At the GIPAW in r2SCAN-L, on the structure from r2SCAN level, MgAl2GeN4 [I-42m] shows a shift of ²⁵Mg of 80.5 ppm. According to GIPAW in r2SCAN-L, on the structure from r2SCAN, Li2MgGeO4 (lithium magnesium germanate) [Pmn21] has a shift of ²⁵Mg of 39.3 ppm.